DFT results

1. ZnAg$_2$Mg(1 1 0) slab (space group Fm$\bar{3}$m, no. 225), 9.0 Å thick: vdW-DF3-opt2 work function Φ 4.54 eV
2. SrPd4Si2 (space group P42/mnm), (001) surface, 7.5 Å film: DFT-LDA work function Φ 3.56 eV
3. Al$_3$Ag(1 0 0) slab (space group P4/nmm, no. 129), 10.1 Å thick: r2SCAN+D4 work function Φ 4.21 eV
4. InNi$_2$Zr$_2$(1 1 0) slab (space group Cmmm, no. 65), 11.3 Å thick: DFT (PBEsol) work function Φ 3.71 eV
5. Ti$_5$Si(1 0 0) slab (space group Cmmm, no. 65), 5.9 Å thick: DFT (PBEsol) work function Φ 4.02 eV
6. Cr$_2$W, (001)-oriented film, film thickness ~13 Å: DFT-LDA work function Φ 4.11 eV
7. TiTaAl (space group P63/mmc), (10-10) surface, 11.8 Å film: SCAN+rVV10 work function Φ 4.00 eV
8. AlFe$_5$Mn$_2$(1 0 0) slab (space group I4/mmm, no. 139), 5.8 Å thick: HISS (remark: doubtful) work function Φ 4.47 eV
9. GaHf$_2$N(10$\bar{1}$0) slab (space group P6$_3$/mmc, no. 194), 11.0 Å thick: DFT (PBEsol) work function Φ 3.94 eV
10. Pt$_3$V, (001)-oriented film, thickness ≈ 9 Å, indexed as {0001} in the underlying hexagonal cell, Rh substituted for the outermost Pt: DFT (r2SCAN) work function Φ 5.13 eV
11. W$_2$TaS$_3$Se$_3$ (space group Cm, no. 8), 2D sheet, 2 layers thick: HSE06+D3(BJ) (remark: doubtful) work function Φ 5.41 eV
12. Al$_4$CuIr$_2$(0001) slab (space group R$\bar{3}$m, no. 166), 13.3 Å thick: HLE17 work function Φ 4.55 eV
13. InTa$_3$, (110)-oriented film, film thickness ~7 Å: hybrid DFT (HSE06) work function Φ 4.76 eV
14. ZrYP$_2$(10$\bar{1}$0) slab (space group R$\bar{3}$m, no. 166), 11.0 Å thick: hybrid DFT (HSE06) work function Φ 3.87 eV
15. Ni3Ga2Al (space group P-3m1), (10-10) surface, 10.5 Å film: hybrid DFT (HSE06) work function Φ 4.67 eV
16. AuPd2InSn2, (10-10) film, about 12 Å thick (on the ordered crystal's own axes): vdW-DF2 work function Φ 4.62 eV
17. Sn$_6$Au$_3$Ni$_2$Co(1 0 0) slab (space group C2/m, no. 12), 6.3 Å thick: DFT (r2SCAN) work function Φ 4.59 eV
18. Ru$_3$Ta, (0001)-oriented film, approximately 9 Å thick, with Rh on the outermost Ru sites: DFT (PBEsol) work function Φ 4.57 eV
19. ZnAu$_2$PtSc$_4$(11$\bar{2}$0) slab (space group R$\bar{3}$m, no. 166), 11.7 Å thick: DFT (PBEsol) work function Φ 3.75 eV
20. ZrPdAs$_2$(1 0 0) slab (space group P4/nmm, no. 129), 13.5 Å thick: DFT (PBEsol) work function Φ 4.53 eV
21. Cu$_6$Pt$_2$Mn(1 0 0) slab (space group C2/m, no. 12), 15.8 Å thick: DFT-LDA (remark: not the ground state) work function Φ 4.52 eV
22. CuAg$_4$S$_2$(0001) slab (space group R$\bar{3}$m, no. 166), 14.2 Å thick: vdW-DF3-opt2 work function Φ 4.85 eV
23. NiCo$_3$Ir(11$\bar{2}$0) slab (space group R3m, no. 160), 7.7 Å thick: DFT-LDA work function Φ 4.44 eV
24. Zn$_4$Zr$_5$Sc(1 1 0) slab (space group P4/mmm, no. 123), 9.2 Å thick: DFT (PBEsol) work function Φ 3.94 eV
25. CuPd$_2$Zr(1 0 0) slab (space group I4/mmm, no. 139), 5.9 Å thick: BEEF-vdW work function Φ 4.35 eV
26. WNbS$_3$Se, Br atom occupying a Se lattice site (BrSe) in a sheet, 1 in every 6 substituted: hybrid DFT (HSE06) (remark: doubtful) work function Φ 6.03 eV
27. Ni$_5$V(1 1 0) slab (space group C2/m, no. 12), 6.3 Å thick: hybrid DFT (HSE06) work function Φ 4.71 eV
28. SnRh$_2$Y$_3$(1 0 1) slab (space group P4/mmm, no. 123), 9.7 Å thick: DFT (PBEsol) work function Φ 3.36 eV
29. AlAu$_6$Pd$_2$, (100)-oriented film, thickness: approx. 14 Å, indexing: ordered cell, substitution: Cu for outermost Au: vdW-DF3-opt2 work function Φ 5.06 eV
30. RuMnScSi$_2$(1 0 0) slab (space group I$\bar{4}$m2, no. 119), 3.9 Å thick: HSEsol work function Φ 4.13 eV
31. Ca3Zn2Si4 (space group C2/m), (010) surface, 6.1 Å film: DFT (r2SCAN) (remark: doubtful: the cell's symmetry or starting geometry may have kept it from a lower structure) work function Φ 3.78 eV
32. Hf$_2$CN(1 1 0) slab (space group P4/nmm, no. 129), 9.1 Å thick: DFT (PBEsol) (remark: doubtful) work function Φ 2.96 eV